Computed values

Si–C bond scission in Si(OH)3-CH3, a molecular model of low-k organosilicate glass, via acidic hydrolysis with H3O⁺ in water, 2 more waters included explicitly, 1 mol dm⁻³ etchant, proceeds dissociatively by ωB97M-V/SMD//B3LYP-D4 (remark: this method missed its lab check; probably too high, as the hydronium must stay beside the bond) → gas-phase electronic part of the Gibbs energy barrier at 25 °C 53.2 kJ/mol, continuum solvation part of the Gibbs energy barrier at 25 °C 62.5 kJ/mol, zero-point part of the Gibbs energy barrier at 25 °C -0.7 kJ/mol, thermal enthalpy part of the Gibbs energy barrier at 25 °C -0.8 kJ/mol, entropic (-TΔS) part of the Gibbs energy barrier at 25 °C 49.7 kJ/mol
aqueous cleavage of the Si-O bond of Si(OH)3-OPO(OH)2 (a cluster model of phosphosilicate glass) by HF with H3PO4, associative mechanism, 3 additional explicit waters, preformed etchant complex at 1 mol/L by ωB97M-V/SMD//B3LYP-D4 (remark: this method missed its lab check) → gas-phase electronic part of the Gibbs energy barrier at 25 °C 35.4 kJ/mol, continuum solvation part of the Gibbs energy barrier at 25 °C 2.1 kJ/mol, zero-point part of the Gibbs energy barrier at 25 °C 1.7 kJ/mol, thermal enthalpy part of the Gibbs energy barrier at 25 °C -4.4 kJ/mol, entropic (-TΔS) part of the Gibbs energy barrier at 25 °C 8.6 kJ/mol
the aqueous cleavage of the Zr-O bond of Zr(OH)3-OZr(OH)3 (a cluster model of ZrO2) by acid hydrolysis with H3O⁺, 4 further explicit waters, etchant at 1 mol/L, hydrolysis by ωB97M-V/SMD//B3LYP-D4 (remark: this method missed its lab check; the metal has fewer neighbors than in many solids, so may react far more easily than its film; the metal may hold too few waters; ωB97M-V's barriers on metals are below measured ones; forms with a further bridge, which can be much lower, were left out) → gas-phase electronic part of the Gibbs energy barrier at 25 °C 98.2 kJ/mol, continuum solvation part of the Gibbs energy barrier at 25 °C -41.2 kJ/mol, zero-point part of the Gibbs energy barrier at 25 °C -3.3 kJ/mol, thermal enthalpy part of the Gibbs energy barrier at 25 °C -2.2 kJ/mol, entropic (-TΔS) part of the Gibbs energy barrier at 25 °C 3.7 kJ/mol
aqueous-phase scission of the yttrium–oxygen bond in YCl2(H2O)-OY(OH)2(H2O) (a molecular model for Y2O3) by H3PO4, extra explicit waters: 3, etchant: 1 M, path: new group binds to the metal first by ωB97M-V/SMD//B3LYP-D4 (remark: this method missed its lab check; the metal has fewer neighbors than in many solids, so may react far more easily than its film; the metal may hold too few waters; ωB97M-V's barriers on metals are below measured ones; forms with a further bridge, which can be much lower, were left out) → gas-phase electronic part of the Gibbs energy barrier at 25 °C 47.5 kJ/mol, continuum solvation part of the Gibbs energy barrier at 25 °C 2.7 kJ/mol, zero-point part of the Gibbs energy barrier at 25 °C -3.6 kJ/mol, thermal enthalpy part of the Gibbs energy barrier at 25 °C -4.0 kJ/mol, entropic (-TΔS) part of the Gibbs energy barrier at 25 °C 7.4 kJ/mol
aqueous cleavage of the Si-O bond of SiF-O at a bridgehead of the cage Si(OSiH2O)3SiH (a cluster model of SiO2) by HF2⁻, microsolvated by 3 extra waters, 1 mol/L etchant, associative route by ωB97M-V/SMD//B3LYP-D4 (remark: this method missed its lab check) → gas-phase electronic part of the Gibbs energy barrier at 25 °C -66.2 kJ/mol, continuum solvation part of the Gibbs energy barrier at 25 °C 42.7 kJ/mol, zero-point part of the Gibbs energy barrier at 25 °C 10.2 kJ/mol, thermal enthalpy part of the Gibbs energy barrier at 25 °C 1.4 kJ/mol, entropic (-TΔS) part of the Gibbs energy barrier at 25 °C 54.0 kJ/mol
Si(SiH3)3-SiH3 + OH⁻ + N(CH3)4⁺ (aqueous Si–Si cleavage, Si cluster model), associative mechanism, 3 additional explicit waters, preformed etchant complex at 1 mol/L by ωB97M-V/SMD//B3LYP-D4 (remark: this method missed its lab check) → gas-phase electronic part of the Gibbs energy barrier at 25 °C -77.7 kJ/mol, continuum solvation part of the Gibbs energy barrier at 25 °C 72.4 kJ/mol, zero-point part of the Gibbs energy barrier at 25 °C 8.0 kJ/mol, thermal enthalpy part of the Gibbs energy barrier at 25 °C 0.1 kJ/mol, entropic (-TΔS) part of the Gibbs energy barrier at 25 °C 56.7 kJ/mol
the aqueous cleavage of the Si-N bond of Si(NH2)(OH)2-NHSiH3 (a cluster model of silicon nitride) by OH⁻ with N(CH3)4⁺, 3 further explicit waters, etchant at 1 mol/L, its parts already together, associative path by ωB97M-V/SMD//B3LYP-D4 (remark: this method missed its lab check; probably overstates the barrier, as another protonated group would leave first; ωB97M-V's Si-N barriers are far below those from measured etch rates) → gas-phase electronic part of the Gibbs energy barrier at 25 °C 95.9 kJ/mol, continuum solvation part of the Gibbs energy barrier at 25 °C -33.6 kJ/mol, zero-point part of the Gibbs energy barrier at 25 °C -4.9 kJ/mol, thermal enthalpy part of the Gibbs energy barrier at 25 °C -6.7 kJ/mol, entropic (-TΔS) part of the Gibbs energy barrier at 25 °C 13.8 kJ/mol
aqueous-phase scission of the scandium–oxygen bond in Sc(OH)F(H2O)-OSc(OH)2(H2O) (a molecular model for Sc2O3) by H3PO4, extra explicit waters: 3, etchant: 1 M, path: new group binds to the metal first by ωB97M-V/SMD//B3LYP-D4 (remark: this method missed its lab check; the metal has fewer neighbors than in many solids, so may react far more easily than its film; the metal may hold too few waters; ωB97M-V's barriers on metals are below measured ones; forms with a further bridge, which can be much lower, were left out) → gas-phase electronic part of the Gibbs energy barrier at 25 °C 54.7 kJ/mol, continuum solvation part of the Gibbs energy barrier at 25 °C -6.3 kJ/mol, zero-point part of the Gibbs energy barrier at 25 °C -1.7 kJ/mol, thermal enthalpy part of the Gibbs energy barrier at 25 °C -3.6 kJ/mol, entropic (-TΔS) part of the Gibbs energy barrier at 25 °C 7.9 kJ/mol
aqueous-phase scission of the gallium–nitrogen bond in GaCl2(H2O)-NHGa(OH)2(H2O) (a molecular model for GaN) by HCl, microsolvated by 3 additional H2O, c(preassociated etchant) = 1 mol/L, entering ligand first adds to the metal center by ωB97M-V/SMD//B3LYP-D4 (remark: this method missed its lab check; the metal has fewer neighbors than in many solids, so may react far more easily than its film; the metal may hold too few waters; ωB97M-V's barriers on metals are below measured ones; forms with a further bridge, which can be much lower, were left out) → gas-phase electronic part of the Gibbs energy barrier at 25 °C 56.7 kJ/mol, continuum solvation part of the Gibbs energy barrier at 25 °C 7.4 kJ/mol, zero-point part of the Gibbs energy barrier at 25 °C -2.7 kJ/mol, thermal enthalpy part of the Gibbs energy barrier at 25 °C -3.0 kJ/mol, entropic (-TΔS) part of the Gibbs energy barrier at 25 °C 7.6 kJ/mol
aqueous-phase Si-N cleavage by HF + H3PO4 in Si(NH2)F2-N(SiH3)2 (SiN cluster model), associative mechanism, 3 additional explicit waters, preformed etchant complex at 1 mol/L by ωB97M-V/SMD//B3LYP-D4 (remark: this method missed its lab check; another of the molecules may react from a side branch more easily; rough, as its top isn't a saddle; ωB97M-V's Si-N barriers are far below those from measured etch rates) → gas-phase electronic part of the Gibbs energy barrier at 25 °C -55.5 kJ/mol, continuum solvation part of the Gibbs energy barrier at 25 °C 17.8 kJ/mol, zero-point part of the Gibbs energy barrier at 25 °C 10.0 kJ/mol, thermal enthalpy part of the Gibbs energy barrier at 25 °C 0.6 kJ/mol, entropic (-TΔS) part of the Gibbs energy barrier at 25 °C 54.5 kJ/mol
Si-Ge bond breaking by OH⁻(aq) in SiGe modeled as a Si(GeH3)(OH)F-GeH3 cluster, microsolvated by 3 extra waters, 1 mol/L etchant, associative route by ωB97M-V/SMD//B3LYP-D4 (remark: this method missed its lab check; ωB97M-V's barriers for Ge and SiGe are far above those from measured etch rates) → gas-phase electronic part of the Gibbs energy barrier at 25 °C 45.2 kJ/mol, continuum solvation part of the Gibbs energy barrier at 25 °C 3.4 kJ/mol, zero-point part of the Gibbs energy barrier at 25 °C -11.2 kJ/mol, thermal enthalpy part of the Gibbs energy barrier at 25 °C -4.7 kJ/mol, entropic (-TΔS) part of the Gibbs energy barrier at 25 °C 10.7 kJ/mol
wet-chemical Si-H bond oxidation by aqueous H2O2 in a Si(GeH3)(SiH3)2-H cluster representing SiGe, reactants plus 3 explicit H2O, etchant conc. 1 M, multistep oxidative route by ωB97M-V/SMD//B3LYP-D4 (remark: this method missed its lab check) → gas-phase electronic part of the Gibbs energy barrier at 25 °C 74.4 kJ/mol, continuum solvation part of the Gibbs energy barrier at 25 °C 29.0 kJ/mol, zero-point part of the Gibbs energy barrier at 25 °C -6.4 kJ/mol, thermal enthalpy part of the Gibbs energy barrier at 25 °C 2.6 kJ/mol, entropic (-TΔS) part of the Gibbs energy barrier at 25 °C 46.1 kJ/mol
aqueous cleavage of the Ti-N bond of Ti(OOH)(OH)2-NHTi(OH)3 (a cluster model of titanium nitride in peroxide) by HF, extra explicit waters: 3, etchant: 1 M, path: new group binds to the metal first by ωB97M-V/SMD//B3LYP-D4 (remark: this method missed its lab check; the metal has fewer neighbors than in many solids, so may react far more easily than its film; the metal may hold too few waters; ωB97M-V's barriers on metals are below measured ones; forms with a further bridge, which can be much lower, were left out) → gas-phase electronic part of the Gibbs energy barrier at 25 °C -9.1 kJ/mol, continuum solvation part of the Gibbs energy barrier at 25 °C 49.3 kJ/mol, zero-point part of the Gibbs energy barrier at 25 °C -17.5 kJ/mol, thermal enthalpy part of the Gibbs energy barrier at 25 °C -1.1 kJ/mol, entropic (-TΔS) part of the Gibbs energy barrier at 25 °C 2.3 kJ/mol
the aqueous cleavage of the Si-Si bond of SiH(OSiH3)2-SiH3 (a cluster model of silicon's native oxide) by F⁻ with NH4⁺, 3 further explicit waters, etchant at 1 mol/L, its parts already together, associative path by ωB97M-V/SMD//B3LYP-D4 (remark: this method missed its lab check; B3LYP-D4 and ωB97M-V disagree, so the saddle may be misplaced) → gas-phase electronic part of the Gibbs energy barrier at 25 °C -31.5 kJ/mol, continuum solvation part of the Gibbs energy barrier at 25 °C 19.0 kJ/mol, zero-point part of the Gibbs energy barrier at 25 °C 8.2 kJ/mol, thermal enthalpy part of the Gibbs energy barrier at 25 °C -0.9 kJ/mol, entropic (-TΔS) part of the Gibbs energy barrier at 25 °C 60.8 kJ/mol
aqueous-phase scission of the zirconium–oxygen bond in Zr(OH)3-OZr(OH)3 (a molecular model for ZrO2) by H3PO4, extra explicit waters: 6, etchant: 1 M, path: new group binds to the metal first by ωB97M-V/SMD//B3LYP-D4 (remark: this method missed its lab check; the metal has fewer neighbors than in many solids, so may react far more easily than its film; the metal may hold too few waters; ωB97M-V's barriers on metals are below measured ones; forms with a further bridge, which can be much lower, were left out) → gas-phase electronic part of the Gibbs energy barrier at 25 °C 147.1 kJ/mol, continuum solvation part of the Gibbs energy barrier at 25 °C -75.1 kJ/mol, zero-point part of the Gibbs energy barrier at 25 °C -7.5 kJ/mol, thermal enthalpy part of the Gibbs energy barrier at 25 °C 1.2 kJ/mol, entropic (-TΔS) part of the Gibbs energy barrier at 25 °C -4.0 kJ/mol
aqueous Ge–H oxidation of GeH3-H with H2SO5 as the oxidant, one-step oxidation by 1 molar preassociated etchant with 3 added explicit waters by ωB97M-V/SMD//B3LYP-D4 (remark: this method missed its lab check; B3LYP-D4 and ωB97M-V disagree, so the saddle may be misplaced; probably too high, as this functional overestimates saddles with a long O-O bond; ωB97M-V's barriers for Ge and SiGe are far above those from measured etch rates) → gas-phase electronic part of the Gibbs energy barrier at 25 °C 128.3 kJ/mol, continuum solvation part of the Gibbs energy barrier at 25 °C -26.7 kJ/mol, zero-point part of the Gibbs energy barrier at 25 °C -7.7 kJ/mol, thermal enthalpy part of the Gibbs energy barrier at 25 °C 1.9 kJ/mol, entropic (-TΔS) part of the Gibbs energy barrier at 25 °C 36.3 kJ/mol
Ge-Ge bond cleavage by HF in the germanium cluster model Ge(OH)F2-GeH3 in water, microsolvated by 3 extra waters, 1 mol/L etchant, associative route by ωB97M-V/SMD//B3LYP-D4 (remark: this method missed its lab check; ωB97M-V's barriers for Ge and SiGe are far above those from measured etch rates) → gas-phase electronic part of the Gibbs energy barrier at 25 °C 124.4 kJ/mol, continuum solvation part of the Gibbs energy barrier at 25 °C 20.7 kJ/mol, zero-point part of the Gibbs energy barrier at 25 °C 0.0 kJ/mol, thermal enthalpy part of the Gibbs energy barrier at 25 °C -0.7 kJ/mol, entropic (-TΔS) part of the Gibbs energy barrier at 25 °C 54.8 kJ/mol
the aqueous cleavage of the Si-C bond of SiH-CH2 at a corner of the cage Si4(CH2)6, whose other corners bear H (a cluster model of SiC) by HF, 3 further explicit waters, etchant at 1 mol/L, direct path with no adduct by ωB97M-V/SMD//B3LYP-D4 (remark: this method missed its lab check) → gas-phase electronic part of the Gibbs energy barrier at 25 °C 234.0 kJ/mol, continuum solvation part of the Gibbs energy barrier at 25 °C -87.5 kJ/mol, zero-point part of the Gibbs energy barrier at 25 °C -2.3 kJ/mol, thermal enthalpy part of the Gibbs energy barrier at 25 °C 8.7 kJ/mol, entropic (-TΔS) part of the Gibbs energy barrier at 25 °C 30.8 kJ/mol
the aqueous oxidation of the Si-B bond of Si(OH)3-BH3⁻ (a cluster model of boron-doped silicon) by HO2⁻, 3 further explicit waters, etchant at 1 mol/L, one-step oxidation by ωB97M-V/SMD//B3LYP-D4 (remark: this method missed its lab check; continuum solvation is poor at so high a charge) → gas-phase electronic part of the Gibbs energy barrier at 25 °C 244.3 kJ/mol, continuum solvation part of the Gibbs energy barrier at 25 °C -216.7 kJ/mol, zero-point part of the Gibbs energy barrier at 25 °C 6.8 kJ/mol, thermal enthalpy part of the Gibbs energy barrier at 25 °C 0.7 kJ/mol, entropic (-TΔS) part of the Gibbs energy barrier at 25 °C 49.4 kJ/mol
Si-H scission in the SiGe cluster model Si(GeH3)3-H by H2O, assisted by H3PO4, in water, 3 extra explicit H2O, [etchant] = 1 M, direct route, no adduct by ωB97M-V/SMD//B3LYP-D4 (remark: this method missed its lab check) → gas-phase electronic part of the Gibbs energy barrier at 25 °C 95.4 kJ/mol, continuum solvation part of the Gibbs energy barrier at 25 °C -2.0 kJ/mol, zero-point part of the Gibbs energy barrier at 25 °C -5.2 kJ/mol, thermal enthalpy part of the Gibbs energy barrier at 25 °C -0.6 kJ/mol, entropic (-TΔS) part of the Gibbs energy barrier at 25 °C 59.9 kJ/mol
oxalic-acid-induced cleavage of the Zn-O bond in the Zn(OH)(H2O)2-OZn(OH)(H2O)2 cluster model of an In, Ga, Zn or Sn oxide (e.g. IGZO or ITO), in aqueous solution, extra explicit waters: 3, etchant: 1 M, path: new group binds to the metal first by ωB97M-V/SMD//B3LYP-D4 (remark: this method missed its lab check; the metal has fewer neighbors than in many solids, so may react far more easily than its film; the metal may hold too few waters; ωB97M-V's barriers on metals are below measured ones; forms with a further bridge, which can be much lower, were left out) → gas-phase electronic part of the Gibbs energy barrier at 25 °C 20.6 kJ/mol, zero-point part of the Gibbs energy barrier at 25 °C -0.6 kJ/mol, thermal enthalpy part of the Gibbs energy barrier at 25 °C -3.8 kJ/mol, entropic (-TΔS) part of the Gibbs energy barrier at 25 °C 5.8 kJ/mol
aqueous cleavage of the Si-H bond of SiH2(CH3)-H (a cluster model of hydrogen-rich SiC or SiCO) by HF, 3 extra explicit H2O, [etchant] = 1 M, direct route, no adduct by ωB97M-V/SMD//B3LYP-D4 (remark: this method missed its lab check) → gas-phase electronic part of the Gibbs energy barrier at 25 °C 101.6 kJ/mol, continuum solvation part of the Gibbs energy barrier at 25 °C -48.5 kJ/mol, zero-point part of the Gibbs energy barrier at 25 °C 0.9 kJ/mol, thermal enthalpy part of the Gibbs energy barrier at 25 °C -1.5 kJ/mol, entropic (-TΔS) part of the Gibbs energy barrier at 25 °C 45.2 kJ/mol
aq. H2O2 oxidation of SiH2(GeH3)-GeH3 (Si-Ge bond, SiGe cluster model), one-step oxidation, [etchant] = 1 M, 4 extra explicit H2O by ωB97M-V/SMD//B3LYP-D4 (remark: this method missed its lab check; ωB97M-V's barriers for Ge and SiGe are far above those from measured etch rates) → gas-phase electronic part of the Gibbs energy barrier at 25 °C 90.7 kJ/mol, continuum solvation part of the Gibbs energy barrier at 25 °C -9.9 kJ/mol, zero-point part of the Gibbs energy barrier at 25 °C -4.0 kJ/mol, thermal enthalpy part of the Gibbs energy barrier at 25 °C 0.4 kJ/mol, entropic (-TΔS) part of the Gibbs energy barrier at 25 °C 51.8 kJ/mol
aqueous oxidation of the Si-H bond of Si-H at a corner of a ten-atom cage cut from silicon and capped with H, as on a (111) face (a cluster model of silicon) by H2O2 with HCl, one-step oxidation by 1 molar preassociated etchant with 3 added explicit waters by ωB97M-V/SMD//B3LYP-D4 (remark: this method missed its lab check; B3LYP-D4 and ωB97M-V disagree, so the saddle may be misplaced; probably too high, as this functional overestimates saddles with a long O-O bond) → gas-phase electronic part of the Gibbs energy barrier at 25 °C 76.1 kJ/mol, continuum solvation part of the Gibbs energy barrier at 25 °C 20.2 kJ/mol, zero-point part of the Gibbs energy barrier at 25 °C -7.6 kJ/mol, thermal enthalpy part of the Gibbs energy barrier at 25 °C 4.1 kJ/mol, entropic (-TΔS) part of the Gibbs energy barrier at 25 °C 47.1 kJ/mol